DFT results

the Bethe-Salpeter equation (on r2SCAN's bands, from G0W0's gap) run on SrCaO2 in R-3m, gap: G0W0 finished: theoretical photon energy of the first bright exciton (counted from G0W0's gap) = 5.60 eV
the Bethe-Salpeter equation (on r2SCAN's bands, from G0W0's gap) run on Cs2(NO3)Cl in Cm, gap: G0W0 finished: theoretical photon energy of the first bright exciton (counted from G0W0's gap) = 6.76 eV
the Bethe-Salpeter equation (on r2SCAN's bands, from G0W0's gap) run on Na2GeO3 in Cmc21, gap: G0W0 finished: theoretical photon energy of the first bright exciton (counted from G0W0's gap) = 5.48 eV
the Bethe-Salpeter equation (on r2SCAN's bands, from G0W0's gap) run on Ba2PbB6O12 in R-3c finished: theoretical photon energy of the first bright exciton (counted from G0W0's gap) = 5.74 eV
the Bethe-Salpeter equation (on r2SCAN's bands, from G0W0's gap) run on Cs2TiGe3O9 in R32, gap: G0W0 finished: theoretical photon energy of the first bright exciton (counted from G0W0's gap) = 4.80 eV
the Bethe-Salpeter equation (on r2SCAN's bands, from G0W0's gap) run on MgZnO2 in F-43m, gap: G0W0 finished: theoretical photon energy of the first bright exciton (counted from G0W0's gap) = 3.94 eV
the Bethe-Salpeter equation (on r2SCAN's bands, from G0W0's gap) run on Sr(PF6)Cl in P4/nmm, gap: G0W0 finished: theoretical photon energy of the first bright exciton (counted from G0W0's gap) = 9.05 eV
the Bethe-Salpeter equation (on r2SCAN's bands, from G0W0's gap) run on SrAs2O6 in P-31m finished: theoretical photon energy of the first bright exciton (counted from G0W0's gap) = 6.17 eV